Calculated properties

With WC, we obtain for Ag₂Ni₃Ba [#191] (in the BaPt₃Ag₂ lattice) a magnetic moment of 0.10 μB per atom.
Calculations on PtNiF₆ [#148] with LDA yield a magnetic moment of 0.25 μB per atom. In the lab, it shows a saturation moment per atom of 0.136 μB (LiSbF6 type, 4.2 K, magnetization vs 1/H).